Pd-Cu-Al compound Pd2CuAl4 (P4/mmm) / r²SCAN / DOS within ~0.4 eV of EF 0.287 states/eV per atom
Ni-Au compound Ni7Au2 (P-31m), neutral vacant Ni site (next to 6 Au and 6 Ni), 27-atom supercell / PBEsol / DOS within ~0.4 eV of EF 1.455 states/eV per atom / spin polarization near the Fermi level -63.71 % / net μ_spin per cell 11.89 Bohr magnetons / maximum local spin moment 0.687 Bohr magnetons
strontium rhodium germanide Sr2Rh5Ge4 (Fmmm), neutral Ge-on-Rh antisite (site 3 of 3), 33-atom supercell / HSE06 / DOS within ~0.4 eV of EF 0.297 states/eV per atom
titanium tin carbide Ti3SnC (Cmcm) / OFR2 / DOS within ~0.4 eV of EF 0.676 states/eV per atom
Hf-Pt-Cu compound HfPt6Cu (P4/mmm), Zn substituting for Cu, on 1 of 4 sublattice sites / PBEsol / DOS within ~0.4 eV of EF 0.733 states/eV per atom
Pd-Cu-Bi compound Pd9CuBi2 (P4/mmm), neutral vacant Bi site, 24-atom supercell / r2SCAN+SOC / DOS within ~0.4 eV of EF 0.837 states/eV per atom
ordered Mg0.5Cd0.5IrRhAl (P-4m2) / LAK (remark: doubtful) / DOS within ~0.4 eV of EF 0.298 states/eV per atom
WGeSi (Fmm2), As substituting for Si (site 2 of 3), 1 in 12 / PBEsol (remark: doubtful: it relaxed to a cell whose proportions differ from the given one's by over 8%) / DOS within ~0.4 eV of EF 0.220 states/eV per atom
hafnium germanide Hf5Ge3 (P6_3/mcm), W substituting for Hf (8-fold site), on 1 of 20 sublattice sites / HISS / DOS within ~0.4 eV of EF 0.369 states/eV per atom
Fe3Ga (Pm-3n), Cd substituting for Ga, 1 in 8 / PBEsol / DOS within ~0.4 eV of EF 0.743 states/eV per atom / spin polarization near the Fermi level -11.29 % / net μ_spin per cell 52.06 Bohr magnetons / maximum local spin moment 2.280 Bohr magnetons
ordered Hf0.5Zr0.5NiGe2 (P4mm), W substituting for Zr, on 1 of 4 sublattice sites / r²SCAN / DOS within ~0.4 eV of EF 0.601 states/eV per atom
Mg-Sc-Zn compound Mg2ScZn9 (C2/m), neutral vacant Mg site, 36-atom supercell / r2SCAN+D3(BJ) / DOS within ~0.4 eV of EF 0.327 states/eV per atom
Ta-Ti-Fe compound Ta5TiFe2 (P-4m2) / PBEsol / DOS within ~0.4 eV of EF 0.877 states/eV per atom
RhPd8 (I4/mmm) / SCAN+rVV10 / DOS within ~0.4 eV of EF 1.722 states/eV per atom
Fe-Ni-Ga compound FeNiGa6 (Pmn2_1) / r²SCAN / DOS within ~0.4 eV of EF 0.318 states/eV per atom
Hf-Cu-Ga-Al compound HfCuGaAl (Pmmm), In substituting for Ga, on 1 of 8 sublattice sites / N12 / DOS within ~0.4 eV of EF 0.356 states/eV per atom
In-Bi compound In4Bi3 (R-3), neutral Bi-on-In antisite (site 1 of 3), 28-atom supercell / HSE06 / DOS within ~0.4 eV of EF 0.428 states/eV per atom
Mg-Rh-Sn compound Mg2RhSn (P6_3/mmc) / HISS (remark: doubtful) / DOS within ~0.4 eV of EF 0.287 states/eV per atom
La-Pt-Ag compound LaPt2Ag3 (P6/mmm), neutral Ag-on-Pt antisite, 36-atom supercell / HSE12s / DOS within ~0.4 eV of EF 0.334 states/eV per atom
Sr-Rh-Ga compound SrRhGa6 (P4/mmm), neutral vacant Ga site (5-fold site), 32-atom supercell / PBEsol / DOS within ~0.4 eV of EF 0.393 states/eV per atom
hafnium iron silicide Hf2FeSi2 (C2/m), As substituting for Si (next to 1 Fe, 7 Hf and 1 Si), on 1 of 12 sublattice sites / r2SCAN+SOC / DOS within ~0.4 eV of EF 0.504 states/eV per atom
MgYSc2Zn4 (R-3m), La substituting for Y, 25% La / PBEsol / DOS within ~0.4 eV of EF 0.652 states/eV per atom
calcium yttrium zirconium arsenide CaY2ZrAs4 (P2/m), neutral Ca-on-Zr antisite, 32-atom supercell / SOGGA / DOS within ~0.4 eV of EF 0.287 states/eV per atom
ordered CaPtIn1.5Ga0.5 (Cm), Y substituting for Ca (next to 3 Ga, 7 In and 3 Pt), on 1 of 8 sublattice sites / PBEsol / DOS within ~0.4 eV of EF 0.421 states/eV per atom